Calculated properties

| compound | space group | case | functional | remark | E$_{form}$ [eV] |
|---|---|---|---|---|---|
| S$_2$Se$_6$TaW$_3$ | Pmm2 | $\mathrm{Vac_{W}}^{×}$ center (site 2 of 3), 24-atom supercell, elemental reference states | r²SCAN | doubtful: it includes the strain energy of another functional's geometry | 4.34 |
| BiIn$_2$Pd$_8$ | P4/mmm | $\mathrm{Bi_{Pd}}^{×}$ center (site 1 of 3), 33-atom supercell, elemental reference states | GGA-PBEsol | - | 0.75 |
| Au$_3$Cu$_5$Sn$_8$ | P$\bar{3}$m1 | $\mathrm{Cu_{Au}}^{×}$ center (site 1 of 2), 48-atom supercell, elemental reference states | GGA-PBEsol | - | 0.46 |
| S$_7$Se$_3$Sn$_4$Ta | P3m1 | $\mathrm{Sn_{Se}}^{×}$ center (site 2 of 3), 45-atom supercell, elemental reference states | HSE06+D3(BJ) | doubtful: it includes the strain energy of another functional's geometry | 1.32 |